cubic In₂O₃, pair made of a native O interstitial and a Ti-on-In substitution, charge 0, spin 1/2, on the In site with 6 O at a mean 2.19 Å, about C1 symmetry, nucleus: In with 6 O at 2.12 to 2.27 Å, 2.64 Å from the atom with the most spin | r²SCAN on HSE06 geometries (remark: this charge is never the stable one; the isotropic part lacks core polarization) | isotropic ¹¹⁵In hyperfine coupling a: -65.4 MHz | axial ¹¹⁵In hyperfine coupling b (A∥ = a + 2b): 1.65 MHz